Computed values

* Immm RbO(011) on I41/amd HfSiO4(101): r2SCAN+rVV10 with HSE06 band edges valence offset (film less substrate) 1.27 eV, conduction offset (film less substrate) -2.52 eV